DFT results

At the r²SCAN on r²SCAN+rVV10 geometries level, a surface Zn atom (bonded to 4 O; 1.1 Å below the adsorbate-free surface's top heavy atom; one of 3 alike) beside reacted AlCl3 (split into AlCl2 (on O and Zn) and Cl (on Zn)) on (0001) face of wurtzite-structure ZnO after hydroxylation, carrying 5.6 OH bridges per nm² (coverage 0.92 × 10¹⁴ cm⁻²) (remark: the slab has an unscreened polarization field; other products may be lower) shows a ground-state Bader charge of Zn of 1.31 e, a Bader charge of Zn with the core hole (hole charge included) of 1.88 e and a highest minus lowest initial-state Zn 2p3/2 core-level shift (CLS) among like atoms of 0.21 eV.